HfZr2TiSe8 (space group P3m1), P substituting for Se (site 7 of 8), 1 in 32 by rVV10 -> energy of substitution 1.62 eV